## tetragonal Sc$_4$RhAg$_3$ [P4/mmm]
PBEsol results
average volume per atom: 18.5 Å³ per atom

## triclinic Ag$_2$CdBr$_2$I$_2$ [P1]
PBEsol results
average volume per atom: 33.2 Å³ per atom

## cubic Sc$_5$AgS$_8$ [F$\bar{4}$3m], (111) biaxial strain, ε = +1%
PBEsol results
total energy per atom referenced to zero strain: 1.370 meV atom⁻¹
mean in-plane normal stress in the tension-positive convention: 1.095 GPa

## trigonal In$_6$Te$_2$Se$_3$S [P3m1]
SevenNet-0+D3(BJ) (machine-learned potential) results
remark: without LO-TO splitting
highest Γ-point phonon frequency: 236 cm^-1

## AlAgMo2O8 [P-3m1]
r²SCAN results
remark: doubtful
m$_h$* (harmonic average over directions): 6.597 m₀

## Ti3SiO [Pm-3m]
PBEsol results
theoretical density: 4.787 g/cm3
average nearest-neighbor distance: 2.178 Å
lattice parameter along the a axis: 4.023 Å
mean distance between the silicon site and the 12 closest atoms: 2.845 Å

## monoclinic Ni$_5$Sn [C2/m], (010)-layered antiferromagnetic order
r²SCAN results
average volume per atom: 11.9 Å³ per atom

## rhombohedral Mo$_3$Te$_4$ [R$\bar{3}$], (11$\bar{2}$0) biaxial strain, ε = -1.6%
HSE06 results
total energy per atom referenced to zero strain: 1.801 meV atom⁻¹
mean in-plane normal stress in the tension-positive convention: -0.859 GPa

## orthorhombic ordered MgS$_{0.25}$Se$_{0.75}$ [Amm2], (001) biaxial strain, ε$_∥$ = +3.6%, ε$_⊥$ = 0
GLLB-SC results
calculated VBM–CBM gap: 4.71 eV

## tetragonal YIr$_2$GeP [I4mm]
PBEsol results
formation energy from the elements: -0.89 eV per atom

## tetragonal TiRh$_4$Zn$_2$Ge [P4/mmm], P4/mmm configuration, 67% heteroatomic pairs
HSE06 results
density of states within about 0.4 eV of the Fermi energy: 0.259 states/eV per atom

## orthorhombic Sc$_2$AgZn [Pmma], (001) biaxial strain, ε = +0.5%
r²SCAN results
lattice parameter along the a axis: 4.807 Å
b: 3.375 Å
length of lattice vector c: 9.557 Å
theoretical density: 5.636 g/cm3
average nearest-neighbor distance: 2.893 Å
shortest Zn nearest-neighbour distance: 2.860 Å

## rhombohedral LaAsO$_3$ [R3m]
LDA results
remark: doubtful: it relaxed to a cell whose proportions differ from the given one's by over 8%
formation energy from the elements: -2.58 eV per atom

## monoclinic CBr$_3$F$_3$Ge [C2/m]
HSE06+D3 results
shortest C nearest-neighbour distance: 1.341 Å
d$_{max}$ from C to its first coordination shell: 1.347 Å

## orthorhombic ordered AlP$_{0.5}$As$_{0.5}$ [Pmn2$_1$], +2.4% [010] uniaxial strain, lateral dimensions fixed
PBEsol results
average nearest-neighbor distance: 2.411 Å
shortest As nearest-neighbour distance: 2.455 Å
d$_{max}$ from As to its first coordination shell: 2.484 Å

## hexagonal BaAl$_2$Ga$_2$O$_7$ [P6$_3$/m], pressurized to 4.5 GPa
PBEsol results
second-order elastic constant C$_{13}$: 99.69 GPa
second-order elastic constant C$_{33}$: 326.5 GPa
second-order elastic constant C$_{44}$: 74.50 GPa
Hill-averaged Poisson ratio: 0.304
longitudinal sound speed in the polycrystalline material: 7.292 km/s
transverse acoustic velocity v$_T$ in polycrystalline form: 3.869 km/s